Calculated properties

We ran PBEsol at r2SCAN's lattice on a H_i center in zinc-blende ZnS (#216) (charge -1, C2v symmetry, local vibrational mode: the highest of 3) and found that its harmonic wavenumber (64-site cell, one k-point) is 1207 cm-1.

When the band of the antisymmetric C-H stretch of CH3 bonded to Si (6 modes per cell) at the reacting site before the step O-SiMe3* + InMe3 → O-InMe2* + SiMe4 (earlier: SiMe3(NMe2) binds at O-H and loses NMe2 as HNMe2) on (101)-oriented alpha-cristobalite SiO2 with 4.9 Q3 Si-OH surface sites per nm² (cell area 1.6 nm²) is calculated with rev-vdW-DF2, the mean length of the stretching bonds is 1.103 Å.

When the reaction SiH3N(CH3)2* → SiH2N(CH3)2* + H* on Si-terminated PtSi(011) (axes b < a < c) precovered with 3.8 CH2CHCH2 per nm² (surface cell area 1.58 nm²) is calculated with harmonic transition-state theory on RPBE//rev-vdW-DF2 (remark: may be too fast, as any rise to the separated fragments isn't counted; the reactant is unbound in this method, so this means little), the log10 of the forward rate constant in s⁻¹ (200 °C) is -4.7, the log10 of the forward rate constant in s⁻¹ (300 °C) is -2.2 and the log10 of the forward rate constant in s⁻¹ (400 °C) is -0.4.

We ran r2SCAN+rVV10 on SiMe3(NMe2) adsorbed on bare amorphous HfO2 (non-dissociative adsorption, θ = 0.84 nm⁻²) (remark: one small patch, and a learned potential made the glass) and found that its deformation energy of the surface is 0.34 eV, its deformation energy of the adsorbate is 0.38 eV, its interaction energy of the deformed adsorbate and surface is -2.52 eV and its nonlocal dispersion term of the adsorption energy is -0.58 eV.

When a periodic (111) heterostructure of alternating BaTiO3 and BaZrO3 perovskite layers (2 and 2 cation planes in turn, stress-free, space group Cm, pseudocubic axes a ≤ b ≤ c, single domain at 0 K and fixed strain) is calculated with r2SCAN+rVV10 with PBEsol's Born charges and ε∞ (remark: this method missed its lab check; functionals disagree on whether it's polar; the cell is polar, so this may be a frozen ferroelectric's response), the lowest principal static permittivity is 88.7, the middle principal static permittivity is 123 and the highest principal static permittivity is 550.

When an Au_i center in LiNbO3-type LiTaO3 is calculated with r2SCAN with HSE06 band edges (remark: a further charge may be stable; a lower state may be missing; the guest may have taken a host atom's site), the highest stable charge is 5 e.

When thermal ALD of Pt on Pt(111) using Pt(CH3)2(COD) followed by O2 (doses: 10 Pa for 2 s then 100 Pa for 10 s, with 5 s purges, cod: 1,5-cyclooctadiene) is calculated with a mean-field microkinetic model on RPBE//rev-vdW-DF2 (worse than guessing on published processes) (remark: this model missed its lab check; the precursor already loosens a ligand as it lands; the model has no sink for the precursor's carbon, so any that stays limits growth; no growth of Pt; that may be false, as this functional puts deposition too far uphill), the net Pt growth per cycle (100 °C) is 0.00 atoms/nm² and the net Pt growth per cycle (200 °C) is 0.00 atoms/nm².

When the 15 O atoms (those within 4 Å of the defect) at an O vacancy holding one H (charge +1; as H on metal; the missing O was bonded to 2 Ga; nearest metals Ga at 1.8 Å, Ga at 2.4 Å, Zn at 2.7 Å, Ga at 2.9 Å and Zn at 3.0 Å) in amorphous InGaZnO_x (In/Ga/Zn molar ratio 1/4/1) is calculated with r2SCAN (remark: not checked against measurements; a learned potential made the glass; without the cell's charged background, about 0.2 eV higher per unit of positive charge), the mean initial-state O 1s binding-energy shift (relative to the same atoms without the defect) is 0.12 eV.

We ran LAK with a full core hole on r2SCAN geometries on an O atom (neighbours Ga at 1.80 Å (which has 4 O), Zn at 1.90 Å (4 O), Zn at 1.93 Å (4 O)) in amorphous InGaZnO_x (In/Ga/Zn molar ratio 1/2/1) (defect-free, melt-quenched sample 6, broadened by 1 eV, energy scale aligned to the experimental peak of ZnO) (remark: not checked against measurements; a learned potential made the glass) and found that its peak cross-section of the O K-edge absorption (1st of 2 peaks) is 1.22 Mb and its peak cross-section of the O K-edge absorption (2nd of 2 peaks) is 0.89 Mb.

When a C atom (in C4H13AlNO; bonded to 3 H and N; one of 2 alike) of the adsorbed product of the step O-AlH2(NEtMe2)* + H2O → O-AlH(OH)(NEtMe2)* + H2 (earlier: AlH3(NEtMe2) binds at O-H and loses H as H2) on hydroxylated α-Al2O3(0001) slab carrying 15.3 bridging OH groups per square nanometer of surface (coverage = 0.73/nm2) is calculated with r2SCAN ΔSCF on r2SCAN+rVV10 geometries (remark: its lab check passed, but had no case like this; the product may have lower forms), the core-level C 1s binding energy (from the vacuum level of the adsorbate-free surface, calibrated to one measured line) is 289.80 eV.

We ran binary-encounter-Bethe (BEB) theory on G0W0 levels//ωB97X-D3(BJ) on gaseous Rh(SiH3)(CO)4 (name: tetracarbonyl(silyl)rhodium) (remark: not checked against measurements) and found that its total electron-impact ionization cross section at 70 eV is 21.6 Å², its total electron-impact ionization cross section at 100 eV is 21.6 Å², its total electron-impact ionization cross section at 200 eV is 18.0 Å², its total electron-impact ionization cross section at 500 eV is 11.0 Å² and its total electron-impact ionization cross section at 1000 eV is 6.76 Å².

We ran ωB97M-V//ωB97X-D3(BJ) on the gas-phase protolysis RhCl3 + PH3 → Rh(PH2)Cl2 + HCl (remark: this method missed its lab check on activation energies; the saddle lies below the separated products; a ground state's spin is unsure) and found that its activation enthalpy at 298 K (from separated reactants, singlet path) is -81.8 kJ/mol.

We ran one-shot HSE06 on r2SCAN+rVV10 orbitals and geometries on a substrate-free Hf0.5Zr0.5O2 film 4 cation layers thick, cut parallel to the (110) plane of the non-polar Pbcn crystal (indices defined for lattice constants 5.0, 5.7, 5.2 Å, hafnium and zirconium occupying alternate planes, double-sided adsorption with 3 H2O per side in a 39 Å² cell) (remark: not checked against measurements; it may have no barrier to the lower form; some molecules are loosely bound and turn easily; sensitive to the arrangement of H; only metastable) and found that its change in ionisation energy from the bare film (from the bulk band edge, mean of both faces) is 0.25 eV.

We ran PBEsol ΔSCF on r2SCAN+rVV10 geometries on a Hf atom (in C11H25HfN3; bonded to 3 N and 5 C, and to O of the surface) of reacted HfCp(NMe2)3 (turned into C11H25HfN3 (with H2 from the slab, on O)) on hydroxylated (010) face of beta-Ga2O3 bearing 5.8 terminal and 5.8 bridging OH groups per square nanometer (coverage = 0.73/nm2) (remark: not checked against measurements; other products may be lower; less sure for a transition metal in a compound) and found that its core-level Hf 4f7/2 binding-energy shift (relative to Hf bonded to 3 N and 5 C in gaseous HfCp(NMe2)3) is 0.64 eV.

When the reaction Si2H6 → SiH3* + SiH3* (dissociative adsorption) on pristine Ta(110) surface (1.23 nm² surface cell) is calculated with r2SCAN+rVV10 (remark: this method missed its lab check on barriers; no saddle was found), the activation barrier (from the start of the path) is 0.00 eV.

We ran r2SCAN-D4/SMD//B3LYP-D4 on Ge–Ge bond breaking in Ge(OGeH3)2(GeH3)–GeH3 by HF2⁻ in aqueous medium, a molecular model of germanium covered by its native oxide (explicit solvation by 3 extra waters, 1 molar etchant, direct channel, not via an adduct) (remark: this method missed its lab check; ωB97M-V's barriers for Ge and SiGe are far above those from measured etch rates) and found that its Gibbs energy barrier at 25 °C (largest rise from the reactants or any minimum reached first) is 112.0 kJ/mol and its log10 of the Eyring rate per bond in s⁻¹ (25 °C, 1 mol/L of etchant) is -6.8.

We ran r2SCAN on the H_i–Be_Al center in 2H-AlN (charge 0, C3v symmetry, atom: the defect's H, with 1 N as neighbours) and found that its single-atom (Einstein) wavenumber (stiffest axis, with all other atoms held) is 3436 cm-1, its single-atom (Einstein) wavenumber (middle axis, with all other atoms held) is 670 cm-1 and its single-atom (Einstein) wavenumber (softest axis, with all other atoms held) is 628 cm-1.

We ran PBEsol on O on Sb's site in zinc-blende GaSb (F-43m) (charge -1, O relaxed off the site) (remark: from a small supercell, whose images affect the defect strongly; the host's gap nearly or wholly closes in this functional; sensitive to a small gap between the defect's levels) and found that its stretching force constant between O and Ga (the 2 nearest Ga among the neighbors of O and of its starting site) is 5.3 eV/Å², its stretching force constant between O and Ga (the 3rd nearest Ga among the neighbors of O and of its starting site) is 4.7 eV/Å² and its stretching force constant between O and Ga (the 4th nearest Ga among the neighbors of O and of its starting site) is 0.5 eV/Å².

When the cleavage of the Al–Sb bond by HCl in water for the AlCl2(H2O)-SbH2 cluster model of AlSb (reactants plus 3 explicit H2O, preformed etchant complex conc. 1 M, direct non-adduct route) is calculated with r2SCAN-D4/SMD//B3LYP-D4 (remark: this method missed its lab check; includes the metal's uptake of water; the metal may hold too few waters), the Gibbs energy of the reactant complex relative to the separated reactants (25 °C) is 3.2 kJ/mol, the Gibbs energy of the first transition state relative to the separated reactants (H transfer, 25 °C) is 23.1 kJ/mol, the Gibbs energy of the intermediate relative to the separated reactants (with the bond whole and no new group other than water on the metal, 25 °C) is -62.4 kJ/mol, the Gibbs energy of the second transition state relative to the separated reactants (Al-Cl forms and Al-Sb breaks, 25 °C) is 0.2 kJ/mol and the Gibbs energy of the product complex relative to the separated reactants (25 °C) is -83.8 kJ/mol.

When a free-standing ZrO2 slab (parent phase: polar orthorhombic Pca21, orientation: (001), cation layers: 12) (P along c, 1 F⁻ adsorbed on the P+ surface and 1 F substituting for O on the P− surface per 27 Å²) is calculated with LDA on r2SCAN+rVV10 geometries (remark: not checked against measurements; rough, as the bare film leaves this phase), the energy change from the bare film (per pair of charges put on the faces, taking up HF and giving off H2O, negative if favorable) is -2.679 eV.

When interstitial O in InAl3As4 (P-43m) (an ordered alloy) is calculated with DD-RSH-CAM (remark: a lower state may be missing; a further charge may be stable; this method missed its lab check), the lowest stable charge is -2 e.

When a hydroxyl's H at interstitial H (charge +1) in amorphous ternary oxide containing indium and gallium in a mole ratio of 1 to 5 is calculated with r2SCAN (remark: such values missed their lab check, which had only other elements; a learned potential made the glass; some sites include a lasting rearrangement of the glass), the size of the quadrupole coupling C_Q of ²H (mean over the 9 sites where its O is bonded to 1 In and 1 Ga) is 0.207 MHz and the size of the quadrupole coupling C_Q of ²H (mean over the 4 sites where its O is bonded to 1 In and 2 Ga) is 0.213 MHz.

We ran BEEF-vdW on rev-vdW-DF2 geometries on an ordered monolayer of the amine C6H7N (R-NH2 → RNH2*, R = phenyl) on clean iridium (111) surface (coverage 4.49 molecules nm⁻², 2 per surface cell) (remark: this kind of calculation missed its lab check; such changes were mostly too negative; not every molecule is bonded to the surface) and found that its change in work function on coating is -1.96 eV.

We ran r2SCAN with HSE06 band edges on a B_i center in Ga7AlAs8 (#216) (ordered alloy, under the most favorable growth conditions for the defect, Δμ_B = -0.09 eV relative to the elemental phase) (remark: a lower state may be missing; not checked against measurements) and found that its formation energy with Fermi level at valence band top (charge +2) is 3.45 eV, its formation energy with Fermi level at valence band top (charge +1) is 3.31 eV, its formation energy with Fermi level at valence band top (charge 0) is 4.42 eV, its formation energy with Fermi level at valence band top (charge -1) is 5.48 eV and its formation energy with Fermi level in mid gap is 4.05 eV.